Calculated properties

Li₂BaSnTe₄ (I4̄2m) was studied in r²SCAN+rVV10, where its mass per unit volume equals 4.88 g/cc, its signed distance to the hull of all other phases (positive above) equals 2 meV per atom and its cohesive energy of the solid equals 3.43 eV/atom.
Sr₃AlHO₄ (I4/mcm) was studied in DFT (r2SCAN), where its mass per unit volume equals 4.65 g/cc, its signed distance to the hull of all other phases (positive above) equals -24 meV per atom and its cohesive energy of the solid equals 5.27 eV/atom.
Within r²SCAN+U+rVV10, Ba₁₆HgMn₇I₄₈ (P1̄) is found to have a mass per unit volume of 5.11 g/cc and a signed distance to the hull of all other phases (positive above) of 5 meV per atom.
MgNi5As2 (P21/m) was studied in DFT (r2SCAN), where its mass per unit volume equals 7.54 g/cc, its signed distance to the hull of all other phases (positive above) equals 74 meV per atom, its cohesive energy of the solid equals 4.06 eV/atom and its N(E_F) equals 0.54 per eV per atom.
Within r²SCAN+rVV10, Zr₃AsTe₃ (P2₁/m) is found to have a mass per unit volume of 6.69 g/cc, a signed distance to the hull of all other phases (positive above) of 20 meV per atom, a cohesive energy of the solid of 5.22 eV/atom and a N(E_F) of 0.46 per eV per atom.
Within DFT (r2SCAN), Li₂La₂Co₁₅ (R3̄m) is found to have a mass per unit volume of 7.66 g/cc, a signed distance to the hull of all other phases (positive above) of 43 meV per atom, a cohesive energy of the solid of 4.28 eV/atom and a N(E_F) of 0.77 per eV per atom.
dithallium tritelluride (Tl₂Te₃) (C2/c) was studied in r²SCAN+rVV10, where its mass per unit volume equals 7.88 g/cc, its signed distance to the hull of all other phases (positive above) equals -3 meV per atom and its cohesive energy of the solid equals 2.67 eV/atom. When Tl2Te3 (monoclinic, Cc) is measured, the density is 7.988 g/cm³ (X-ray density, X-ray diffraction).
Within rev-vdW-DF2, zinc perrhenate (ZnRe₂O₈) (P3̄m1) is found to have a mass per unit volume of 5.25 g/cc and a signed distance to the hull of all other phases (positive above) of -81 meV per atom. When ZnRe2O8 (phase not stated) is measured, the density is 5.46 g/cm³.